Calculated properties

- Sn3CuAuCo(10-10) in P-3m1, 3.5 Å film: r²SCAN+rVV10 surface energy 1.1 J/m2
- Cu3YMg3(0001) in P63/m, 4.4 Å film: SOGGA (remark: doubtful: it includes the strain energy of another functional's geometry) surface energy 1.2 J/m2
- La2NiSb in Pnma, (010) surface, 9.0 Å film: DFT (PBEsol) surface energy 1.1 J/m2
- Co2Fe5Mn(010) in Cmm2, 3.9 Å film: MEAM (force field) surface energy 2.2 J/m2
- NbVO4(001) in I41/a, 10.1 Å film: PET-OMat-S (machine-learned potential) (remark: doubtful: the cells may differ in a second way, such as a distortion that only some of them made, so their differences needn't come from the stated change) surface energy 0.3 J/m2
- Cs2CuAuCl6 in I4/mmm, (100) surface, 14.2 Å film: PBEsol+U (remark: doubtful: it includes the strain energy of another functional's geometry) surface energy 0.1 J/m2
- PtSi(100) in I4/mcm, 8.2 Å film: MS-PBEl (remark: doubtful: it includes the strain energy of another functional's geometry) surface energy 1.2 J/m2
- HfCrP in P-62m, (10-10) surface, 11.4 Å film: PET-OMat-S (machine-learned potential) surface energy 2.2 J/m2
- HfK2H6(10-10) in P-62m, 16.3 Å film: revTPSS (remark: doubtful: it includes the strain energy of another functional's geometry) surface energy 0.4 J/m2
- RbCuO2 in Cmcm, (100) surface, 7.3 Å film: HISS (remark: doubtful: it includes the strain energy of another functional's geometry) surface energy 0.2 J/m2
- Ga2AgSc8(110) in C2/m, 8.9 Å film: DFT-LDA (remark: doubtful: it includes the strain energy of another functional's geometry) surface energy 1.5 J/m2
- AgNO3(001) in P21212, 5.1 Å film: PET-OMAD-S (machine-learned potential) surface energy 0.2 J/m2